optB88-vdW//r2SCAN+rVV10 gives MoO2Cl2 adsorbed on a full inhibitor layer of 3-hexyne (bound by hexyne → C6H9* + H*; 2.6 per nm²) on bare C54-TiSi$_2$(001) slab (1.57 nm² surface unit cell) (remark: not checked against measurements; the slab has a lower form) a molecular ΔE$_{ads}$ (negative for binding) of -2.95 eV.